{"compound": "OH-terminated α-cristobalite SiO₂(101) bearing 4.9 single Si–OH groups per square nanometer", "system": "C atom (in C6H19AlN3; bonded to 3 H and N; C-N 1.44 Å; one of 4 alike) of reacted Al(NMe2)3 (turned into C6H19AlN3 (with H from the slab, on O)), coverage = 0.61/nm2", "method": "r2SCAN+rVV10", "remark": "other products may be lower", "length of the shortest carbon–hydrogen bond [angstrom]": 1.09, "maximum C–H bond length [angstrom]": 1.10, "height above the topmost non-hydrogen atom of the adsorbate-free surface [angstrom]": 4.1}
{"compound": "bare Ru(0001)", "system": "C atom (bonded to 3 H and C) of intact adsorbed BuNH2, coverage 0.99 per nm²", "method": "r2SCAN+rVV10", "length of the shortest carbon–hydrogen bond [angstrom]": 1.09, "maximum C–H bond length [angstrom]": 1.10, "carbon–carbon bond length [angstrom]": 1.52, "height above the topmost non-hydrogen atom of the adsorbate-free surface [angstrom]": 3.5}